Calculated properties

Within HSE, a (1 0 1)-oriented Ca3La4 surface (I4/mmm) (7.4 Å film) is found to have an electron work function of 2.83 eV.
Within r²SCAN+SOC, a (1 0 0)-oriented Ir4Al surface (I4/m) (9.0 Å film) is found to have an electron work function of 4.87 eV.